Simulation summary

* amorphous HfO2 with 6.7 OH per nm², then modified (OH replaced by Cl: 1.7 per nm²), recoil ejection of Hf from the surface, kick along the outward normal to the Hf atom, which has 6 Hf-O and 1 Hf-Cl bonds to the surface and lies 3.57 Å below the highest atom, 1.19 nm² cell at 0 K, one trajectory after a recoil of 12.68 eV, the departing fragment being the kicked atoms with any ligands that hung on them, less any that have broken away: r²SCAN molecular dynamics (remark: may be off, as the trajectory didn't conserve energy well; a learned potential made the glass) KE_⊥ of the departing fragment at 14.8 fs 10.19 eV, KE_⊥ of the departing fragment at 31.3 fs 6.20 eV, KE_⊥ of the departing fragment at 53.8 fs 3.03 eV, KE_⊥ of the departing fragment at 89.8 fs 1.12 eV, KE_⊥ of the departing fragment at 151.3 fs 0.31 eV, KE_⊥ of the departing fragment at 238.3 fs 0.60 eV